{"formula": "Si₂CGe", "sg": "#156", "xc": "GGA-PBEsol", "softest optical mode frequency at q = 0 (negative if unstable) [1/cm]": 100.2}
{"formula": "Pb₂ZrSnO₆", "sg": "#160", "xc": "SevenNet-l3i5 (machine-learned potential)", "softest optical mode frequency at q = 0 (negative if unstable) [1/cm]": -94.06}
{"formula": "ScBi₂FeO₆", "sg": "#146", "case": "+0.75% (0001) biaxial strain", "xc": "PET-OMat-S (machine-learned potential)", "remark": "not the ground state", "softest optical mode frequency at q = 0 (negative if unstable) [1/cm]": 78.38}
{"formula": "AuTlTe₂", "sg": "#119", "xc": "GGA-PBEsol", "softest optical mode frequency at q = 0 (negative if unstable) [1/cm]": 40.07}
{"formula": "2H-SiC", "sg": "P63mc", "xc": "MEAM (force field)", "softest optical mode frequency at q = 0 (negative if unstable) [1/cm]": 256.8}
{"formula": "RbKHgO2", "sg": "I4mm", "case": "+1.2% uniaxial strain along [001]", "xc": "GGA-PBE", "softest optical mode frequency at q = 0 (negative if unstable) [1/cm]": 63.75, "average electronic part of the relative permittivity": 3.026, "zero-frequency electronic refractive index (directional average)": 1.739, "ne − no": 0.223}
{"formula": "ZrSnO₄", "sg": "#65", "case": "fixed GeSnO₄ cell", "xc": "GGA-PBEsol", "softest optical mode frequency at q = 0 (negative if unstable) [1/cm]": -170.8}
{"formula": "rhombohedral molybdenum disulphide", "case": "+3.6% [112̄0] uniaxial strain", "xc": "PBE+D3(BJ)", "softest optical mode frequency at q = 0 (negative if unstable) [1/cm]": 280.6}
{"formula": "Ge3Si", "sg": "P-3m1", "case": "+2% biaxial strain in the (11-20) plane, other dimensions held", "xc": "PET-OMAD-S (machine-learned potential)", "softest optical mode frequency at q = 0 (negative if unstable) [1/cm]": 50.89}
{"formula": "AlSb (aluminum antimonide)", "case": "+2% (001) biaxial strain", "xc": "GGA-PBE", "softest optical mode frequency at q = 0 (negative if unstable) [1/cm]": 294.3}
{"formula": "Ba₂SrHf₃O₉", "sg": "#99", "case": "fixed Ba₂SrTi₃O₉ cell", "xc": "GGA-PBE", "softest optical mode frequency at q = 0 (negative if unstable) [1/cm]": -57.74}
{"formula": "KBaTiNbO₆", "sg": "#216", "xc": "MACE-MPA-0+D3(BJ) (machine-learned potential)", "softest optical mode frequency at q = 0 (negative if unstable) [1/cm]": -178.3}
{"formula": "NiSi₂ (nickel disilicide)", "sg": "#225", "case": "[001], [110] shear strain component = +1.5%", "xc": "GGA-PBE", "softest optical mode frequency at q = 0 (negative if unstable) [1/cm]": 291.1}
{"formula": "Cd5S2Se2Te", "sg": "I-4m2", "case": "-4.5% uniaxial strain along [001], other dimensions held", "xc": "PET-OMat-S (machine-learned potential)", "softest optical mode frequency at q = 0 (negative if unstable) [1/cm]": 27.94}
{"formula": "InGaNSb", "sg": "R3m", "xc": "optB88-vdW", "softest optical mode frequency at q = 0 (negative if unstable) [1/cm]": 53.18}
{"formula": "HfSi2C3", "sg": "P63mc", "case": "on the lattice of TiSi2C3", "xc": "GGA-PBE", "softest optical mode frequency at q = 0 (negative if unstable) [1/cm]": -49.18}